Calculated properties

DD-PBE0 on HSE06 geometries predicts that Al on Zr's site next to La on Zr's site in monoclinic ZrO2 (P21/c) (charge -1, spin 1/2, about C1 symmetry, nucleus: Zr with 7 O at 2.02 to 2.34 Å, 3.62 Å from the atom with the most spin) (remark: this charge is never the stable one) has an e²qQ/h (⁹¹Zr) of -28.7 MHz and a net spin within the atom's Voronoi cell of -0.001 electrons.